First-principles data

BaCuSO (Pmmm)
functional: DFT (PBEsol)
transverse sound velocity v<sub>t</sub> of the polycrystalline aggregate: 2.167 km s⁻¹
elastic Debye temperature θ<sub>D</sub>: 268.4 K

K2RuBr6 (C2/m), neutral K vacancy, 36-atom cell
functional: HSE06 hybrid DFT
remark: doubtful
calculated max. energy gap near E<sub>F</sub>: 1.046 eV

(001) HfTiN surface (C2/m), 19.4 Å slab
functional: DFT (PBEsol)
density of states N(E) averaged over approximately E<sub>F</sub> ± 0.2 eV: 0.793 states/eV per atom

ZrTi<sub>2</sub>N<sub>3</sub> (P-3m1), point defect Pb<sub>Zr</sub>, 1 in every 8 substituted
functional: optB88-vdW
density of states N(E) averaged over approximately E<sub>F</sub> ± 0.4 eV: 0.400 states/eV per atom

Ba<sub>2</sub>SrTi<sub>2</sub>O<sub>7</sub> (Cmmm)
functional: HSE06 hybrid DFT
mean Ba–neighbor distance (9 nearest neighbors): 2.787 Å

YLu2AlN (P4/mmm)
functional: HSE06 hybrid DFT
density of states N(E) averaged over approximately E<sub>F</sub> ± 0.4 eV: 0.342 states/eV per atom

Sc<sub>3</sub>Hf<sub>4</sub>Zr<sub>4</sub> (P-1), point defect V<sub>Hf</sub>[0] (next to 6 Hf, 1 Sc and 5 Zr), 44-site supercell, all Δμ = 0 relative to the elemental phases
functional: PET-MAD-S 1.6 (machine-learned potential)
formation enthalpy: 2.0 eV

SrVSi2O7 (Cmcm), N substituting for O (site 4 of 4), 1 in 28
functional: HSE12s
calculated E<sub>gap</sub> (HOMO-LUMO): 4.062 eV
net spin magnetization integrated over the cell: 3 Bohr magnetons
maximum site-projected spin moment: 0.816 Bohr magnetons

AgCu<sub>7</sub>, (100) surface slab, roughly 7 Å in thickness, outermost Ag sites occupied by Rh
functional: DFT-LDA
WF: 5.0 eV

Mg<sub>2</sub>Hg<sub>2</sub>STe<sub>3</sub> (Pm)
functional: DFT (PBEsol)
formation energy: -0.5 eV atom⁻¹

(100) RhNi surface (I4<sub>1</sub>/amd), 5.4 Å slab
functional: DFT-LDA
calculated VBM–CBM gap: 0.0 eV

CuCdGaS<sub>3</sub> (Cm), point defect O<sub>S</sub> (next to 2 Cd, 1 Cu and 1 Ga), 1 in every 18 substituted
functional: r2SCAN meta-GGA
substitution energy: -0.8 eV